Calculated properties

RPA@r2SCAN gives ZrRhCuSn [F-43m] a formation energy of -0.62 eV/atom. vdW-DF3-opt2 predicts that Y3RuAu2 [P4/mmm] has a formation energy of -0.74 eV/atom.